First-principles data

OH-functionalized amorphous SiO₂ at 4.1 OH/nm², etch step (*O)2Si(OH)2 + H2O(g) → (*O)Si(OH)3 + *OH (H2O breaking the Si-O back bond, with a neighbouring group of the surface as the proton's relay; once the site has reacted with 1 H2O), Si site with initial Si-O bond lengths of 1.62, 1.63, 1.63 and 1.64 Å, cleavage of the 1.64 Å bond, 1.45 nm² surface cell; r2SCAN+rVV10 (remark: not checked against measurements; one patch of a glass that a learned potential made; one site of one small amorphous model; the surface is metastable, as it has a lower form); E_ads = E(surface + reactant) − E(surface) − E(reactant): -0.80 eV; product energy relative to the separated reactants: -0.26 eV; E(product) − E(separated reactants) at the best site found: -0.57 eV
Cl-covered Si(110), reaction GeH2(g) + Cl* → GeH2Cl* (insertion in a surface bond) at a surface Si atom, 1.25 nm² cell; r2SCAN+rVV10 (remark: not checked against measurements; includes the strain of a crowded layer); adsorption energy before reaction, E(adsorbed) − E(separated): -0.46 eV; reaction energy from separated reactants to product: -0.28 eV